Calculated properties

an N dangling bond (backed by two Si) near the interface of SiO2 on Si3N4 (model 2), 1.2 Å into the amorphous Si3N4 from interface 2 by HSE06 hybrid DFT (remark: one site in one model; this method missed its lab check) => defect level (0/-1) above EV of a-Si₃N₄ 1.56 eV, trap level (0/-1) below EC of a-Si₃N₄ 2.89 eV, defect level (0/-1) above EV of a-SiO₂ 4.18 eV, trap level (0/-1) below EC of a-SiO₂ 3.30 eV